Computed values

rev-vdW-DF2 gives a layer of adsorbed C5H5 on the Co/Si-terminated CoSi(100) slab (1.56 nm² cell) (remark: not checked against measurements) a mean reaction energy per adsorbate for forming the adlayer from CH4(g) and H2(g), at 5.1 nm⁻² of 5.93 eV. RPBE//r2SCAN+rVV10 predicts that the reaction O-H* + Ti(OiPr)4 → O-Ti(OiPr)3* + iPrOH (first ligand exchange) on hydroxylated monoclinic HfO2(-111) with 2.3 terminal and 2.3 bridging OH/nm² (1.31 nm² cell) (remark: not checked against measurements) has a binding energy before reaction (negative if bound) of 0.41 eV, a net reaction energy including product desorption, from separated reactants to separated products of -0.64 eV and a reaction energy excluding product desorption (separated reactants to adsorbed products) of 0.94 eV. r2SCAN gives an O atom (bonded to 1 In, 1 Ga and 1 Zn; 3.71 Å from the defect) at interstitial H (charge -1; as H on metal; nearest metals Zn at 1.6 Å, In at 2.1 Å, Ga at 2.7 Å, In at 2.8 Å and In at 3.3 Å) in amorphous In-Ga-Zn oxide (In:Ga:Zn = 2:2:1) (remark: such values missed their lab check; a learned potential made the glass; usually not the lowest form at this charge; includes a lasting rearrangement of the glass) an oxygen-17 quadrupolar coupling C_Q of 6.18 MHz and a η (EFG) of 0.35. binary-encounter-Bethe (BEB) theory on Hartree-Fock orbitals with an ωB97M-V threshold gives gaseous In(SiH3) (name: (silyl)indium) (remark: not checked against measurements) a total ionization cross section at an incident electron energy of 8 eV of 0.220 Å², a total ionization cross section at an incident electron energy of 10 eV of 1.05 Å², a total ionization cross section at an incident electron energy of 12 eV of 1.74 Å², a total ionization cross section at an incident electron energy of 15 eV of 3.41 Å², a total ionization cross section at an incident electron energy of 20 eV of 5.63 Å² and a total ionization cross section at an incident electron energy of 30 eV of 8.10 Å². HSE06 predicts that a Cl-on-As substitution (Cl_{As}) in cubic boron arsenide (space group #216) (neutral, 2 unpaired electrons) (remark: from a small supercell, whose images affect the defect strongly) has a Cl–B interatomic distance (2 closest B neighbours) of 1.95 Å, a Cl–B bond-stretching force constant (2 nearest B neighbours) of 3.4 eV/Å², a d(Cl–B) for the 3rd–4th nearest B atoms of 2.67 Å and a radial force constant per pair for the 3rd to 4th shortest Cl–B distances of 1.9 eV/Å². r2SCAN with HSE06 band edges gives the Fe interstitial (Fe_{i}) in wurtzite aluminum nitride (space group #186) (remark: a lower state may be missing; less sure for a partly filled d or f shell; a charge may not be stable; the host's gap may be too narrow) a transition level ε(0/-1) measured from the VBM of 5.49 eV and a transition level ε(0/-1) measured down from the CBM of 0.11 eV. harmonic transition-state theory on rev-vdW-DF2 predicts that the reaction CH3OH* + Br* → CH3O* + HBr* on Mo(321) (remark: this method missed its lab check on barriers) has a log10 of the forward rate constant in site⁻¹ s⁻¹ at 200 °C and unit coverages of 1.6, a log10 of the forward rate constant in site⁻¹ s⁻¹ at 300 °C and unit coverages of 3.6, a log10 of the forward rate constant in site⁻¹ s⁻¹ at 400 °C and unit coverages of 5.0 and a log10(k_rev/s⁻¹) at 300 °C, per site at unit coverages of 10.9. r2SCAN gives slip by 1/3[-12-10] on (10-10) in InN (space group P63mc) (between atomic planes 2.05 Å apart, with 10×10²⁰ free holes per cm³) (remark: not checked against measurements) an unstable stacking-fault energy, relaxed only along the normal of 1481 mJ/m², a u_max/u_slip on the γ-line, with relaxation only perpendicular to the slip plane of 0.5 and a τ_max (relaxed only along the normal) of 13.75 GPa. HSE06 on r2SCAN+rVV10 geometries gives Lu-doped zinc-blende AlN (8.33% of cations replaced) (stress-free, one quasi-random Al44Lu4N48 cell) (remark: not checked against measurements) a ΔE_v relative to wurtzite (anion alignment) of -0.13 eV and a conduction band minimum relative to that of the wurtzite phase, anion-aligned of -0.98 eV. DLPNO-CCSD(T)/CBS//B3LYP-D4 plus ωB97M-V/SMD solvation with no outer waters predicts that the binding of F⁻ to [WF6(H2O)] in water to give [WF7]⁻ and H2O (remark: the same calculation in ωB97M-V/SMD missed its lab check; the method's mean absolute error on like measurements is 9.5 log units) has a log10 of the complex formation constant at 25 °C of 25.5. LDA predicts that rutile TiO2 with 1 Ti replaced by Ca and 1 oxygen vacancy in a supercell of 8 formula units (lowest arrangement found, stress-free, space group Cm, the ideal rutile cell's axes a ≤ b) (remark: not checked against measurements) has a length of lattice vector a of 4.669 Å, a length of lattice vector b of 4.669 Å, a lattice parameter c of 3.006 Å, a V per formula unit of 32.66 Å^3 and a max. cell-angle deviation from 90° of 4.7 degrees. r2SCAN gives Mg substituting for Ag at the unstable stacking fault for 1/6[11-2] slip on (111) in elemental silver (Ag) (space group #225) a Bader charge on Mg at the site closest to the fault plane of 1.56 e, a nearest-neighbor distance of Mg on the site nearest the fault plane of 2.834 Å, a Q_Bader(Mg), far from the fault of 1.57 e, a distance between Mg and its closest neighboring atom, far from the fault of 2.902 Å and a ΔV_rel at a site remote from the fault plane of 0.6 Å^3. r2SCAN predicts that an O atom (bonded to 3 Ga at 1.81 to 2.04 Å) in In-Ga-Zn oxide (amorphous, 1:2:1 metal atomic ratio) (defect-free, quenched sample 2) (remark: such values missed their lab check; a learned potential made the glass) has an oxygen-17 quadrupolar coupling C_Q of 5.51 MHz and a η (EFG) of 0.48. B2GP-PLYP-D3(BJ)//ωB97X-D3(BJ) predicts that the gas-phase dissociative ionization e⁻ + InBr3(NHMe2) → InBr3 + HNMe2⁺ + 2 e⁻ (remark: not checked against measurements) has a thermochemical threshold E_th(0 K) of 9.66 eV. LAK ΔSCF on r2SCAN geometries gives an O atom (of a hydroxyl; neighbours Ga at 1.91 Å (which has 5 O), In at 2.31 Å (3 O); H at 0.967 Å; 0.97 Å from the defect) at interstitial H (charge -1; as a hydroxyl; nearest metals Ga at 2.4 Å, In at 2.6 Å, Ga at 2.7 Å, Ga at 2.9 Å and Zn at 3.1 Å) in a-InGaZnO4 obtained at a quenching rate of 3 K ps⁻¹ (remark: a learned potential made the glass; metals trap two of the electrons, and in HSE06 such forms are almost never as stable as charge +1; without the cell's charged background, about 0.2 eV higher per unit of positive charge) a ΔBE(O 1s) relative to the O mean in the defect-free film of 0.81 eV. HSE06 predicts that the F interstitial (F_{i}) in ferroelectric lithium tantalate (space group #161) has a d_min(F–Li), q = -1 of 1.79 Å. PBEsol ΔSCF on r2SCAN+rVV10 geometries gives a surface Al atom (bonded to 8 Al, and to O of the adsorbate; 0.3 Å above the adsorbate-free surface's top heavy atom; one of 2 alike) beside intact adsorbed acetic acid on pristine Al(111) (coverage 0.91 per nm²) (remark: its lab check passed, but had no case like this) an Al 2p3/2 binding energy (referenced to the Fermi level, calibrated to one measured line) of 72.91 eV and a ΔE_B(Al 2p3/2) relative to the substrate line of 0.27 eV. r2SCAN+rVV10 with PBEsol's Born charges and ε∞ predicts that the rutile modification of TiO2 ((001) film clamped to the lattice of WO2, space group I-4, the ideal rutile cell's axes a ≤ b, single domain at 0 K and fixed strain) (remark: this method missed its lab check; undoped rutile TiO2 comes out much too soft) has a mean static relative permittivity of 49.2, a static ε_r perpendicular to the film surface of 73.5, a zero-frequency relative permittivity along a of 37.0, a static κ along the b axis of 37.0 and a static relative permittivity along the c axis of 73.5. transition-state theory on optB88-vdW//r2SCAN+rVV10 predicts that the reaction O-H* + Hf(NMe2)4 → O-Hf(NMe2)3* + HNMe2 (with further changes of bonds; Hf(NMe2)4 = tetrakis(dimethylamido)hafnium) on TiN(111), with a full layer of O in the places of the next N, and H on one O in three (0.93 nm² cell, gas at 10 Pa) (remark: r2SCAN+rVV10 missed its lab check on sticking probabilities; a lower, reacted state exists; an upper limit; no saddle was found) has a log10 of the fraction of impinging molecules that react at 250 °C of 0.0. r2SCAN gives bcc W asymmetric Σ75 (3 -4 0)/(2 -11 10) GB, 52.2° misorientation, with interstitial C (site ranked 3 of 135 from the most stable by a learned potential, 0.66 solute atoms per nm²) a nearest-neighbor C-W distance (shortest) of 2.12 Å, a net atomic charge of the C solute from Bader analysis of -1.47 e and a Voronoi cell volume of the C solute of 12.4 Å^3. rev-vdW-DF2 on r2SCAN+rVV10 geometries predicts that the reaction Si-O + H2O → Si-OH + H-O of one molecule with one Si-O bond in a-ZrSiO4 (mean over 3 typical bonds) (remark: barely checked against measurements; a learned potential made the glass; probably about 0.2 eV too low, to judge by coupled cluster on molecules; the search is unsure in glasses with a metal; at some sites the attacked bond doesn't fully break; includes the molecule's move from another atom, where it may react more easily; at some sites a higher saddle may lie on the way; at some sites the H passes by way of another atom) has an activation energy relative to the molecule's lowest-energy state next to the bond of 2.04 eV. rev-vdW-DF2 predicts that CH3CHCH2* dissociation to CH2CHCH2* + H* at the (111) surface of copper (remark: this method missed its lab check) has an intrinsic activation energy of the surface step, from the adsorbed reactant of 1.01 eV and an E_TS − E(gas-phase reactant) of 0.58 eV. rev-vdW-DF2 predicts that the reaction Rh(acac)3* + H* → Rh(acac)2* + Hacac* on Rh(111) precovered with 7.6 H per nm² (1.57 nm² cell, Hacac: acetylacetone (enol), acac: acetylacetonate) (remark: the barrier may be too high, as the path starts above the reactants' lowest state; DFT didn't follow the whole path) has a d(Rh–O) at the transition state for the bond being cleaved of 3.00 Å, an O···H distance in the TS geometry (bond making) of 1.34 Å, an imaginary frequency of the transition state (magnitude, rigid slab) of 1330 cm^-1, a net Bader charge on the adsorbate in the activated complex of -0.56 e and a ZPVE correction to the forward barrier height of -0.10 eV. r2SCAN gives the O interstitial (O_{i}) in diamond cubic silicon (charge 0, C2 symmetry) an average distance between the defect O and its 2 neighbouring Si atoms in a supercell of 64 lattice sites sampled at a single k-point of 1.615 Å and a net μ_spin of 0 μB. LAK on r2SCAN geometries predicts that an O atom (bonded to 1 Ga and 2 Zn; to 1 Ga and 3 Zn without the defect; 3.91 Å from the defect) at an O vacancy (charge +2; the missing O was bonded to 4 Zn; nearest metals Zn at 2.3 Å, Zn at 2.7 Å, Zn at 2.8 Å, Zn at 3.4 Å and Zn at 3.7 Å) in amorphous gallium zinc oxide with an atomic Ga:Zn ratio of 1:5 (remark: such values missed their lab check; a learned potential made the glass) has an oxygen-17 quadrupolar coupling C_Q of -3.87 MHz. PBEsol + Landauer transport gives the C2/m CuAl(010) / 4 atomic planes of hcp Ru(0001) / C2/m CuAl(010) junction (listed from the bottom up, matched at 1:11:1 surface cells, strained by up to 3.5%, each crystal's close-packed rows turned from the last one's by 5° then 5°) (remark: the same calculation in r2SCAN missed its lab check on sharp joins of pure metals; an idealized interface) a RA product of 3.45 fΩ m², a ⟨R⟩, average electron reflection probability of 68.7 % and a Landauer conductance per unit cross-sectional area of 0.1988 ×10¹⁵ S/m². scalar-relativistic r2SCAN predicts that the nitrogen–rhenium neutral-atom pair in isolation (lowest electronic state found, the interaction energy over the bare nuclei's repulsion) (remark: not checked against measurements; lacks spin-orbit coupling, which matters here) has a screening function φ(1.4 Å) of -0.000537 and a screening function φ(1.5 Å) of -0.000958. r2SCAN + spin-orbit coupling + Boltzmann transport with a constant mean free path gives Rh5Ti3 (space group #55) (r2SCAN structure, axes c < a < b) (remark: not checked against measurements) an orbital magnetoresistance with the field perpendicular to the current (three-axis average, field × mean free path = 100 T nm) of 2.4 %, an orbital magnetoresistance with the field perpendicular to the current (three-axis average, field × mean free path = 1000 T nm) of 50 %, a longitudinal orbital MR (three-axis average, field × mean free path = 100 T nm) of 0.73 % and a longitudinal orbital MR (three-axis average, field × mean free path = 1000 T nm) of 13 %. RPBE on rescaled rev-vdW-DF2 geometries gives Hf in place of one Ni atom 0.7 Å below the Ni-terminated δ-Ni2Si(100) surface (axes b < a < c) (remark: the same calculation in rev-vdW-DF2 missed its lab check on pure metals; the clean slab may be magnetic) a formation energy of substitutional Hf on the Ni site, referenced to solid Hf and ferromagnetic solid Ni of 0.63 eV. optB88-vdW//r2SCAN+rVV10 gives the reaction O-H* + Ta(NtBu)(NMe2)3 → O-Ta(NHtBu)(NMe2)3* (Ta(NtBu)(NMe2)3 = (tert-butylimido)tris(dimethylamido)tantalum) on methylated amorphous SiO2 as a model for SiOCH, with 2.8 Si–CH3 nm⁻² and 1.4 OH nm⁻² (1.45 nm² cell) (remark: r2SCAN+rVV10 missed its lab check on barriers; one patch of a glass that a learned potential made; the slab may have a lower form) an activation energy E_a referenced to the adsorbed state of 0.19 eV and a transition-state energy relative to the separated reactants of -1.09 eV. PBEsol ΔSCF on r2SCAN geometries gives a C-on-P substitution (C_{P}) in ZB indium(III) phosphide (charge -1, atom: P with 4 In at 2.55 to 2.61 Å, 4.1 Å from the defect) (remark: such values missed their lab check, which had only other elements; one k-point can split like atoms by about 0.3 eV) a P 2p XPS chemical shift relative to the defect-free host of -0.28 eV. r2SCAN gives an O atom (bonded to 2 In and 1 Ga; 2.71 Å from the defect) at an O vacancy holding one H (charge +1; as H on metal; the missing O was bonded to 2 In, 1 Ga and 1 Zn; nearest metals Ga at 2.0 Å, Zn at 2.2 Å, In at 2.4 Å, In at 2.6 Å and In at 2.8 Å) in In-Ga-Zn oxide (amorphous, 4:1:1 metal atomic ratio) (remark: such values missed their lab check; a learned potential made the glass) an oxygen-17 quadrupolar coupling C_Q of 5.07 MHz and a η (EFG) of 0.28.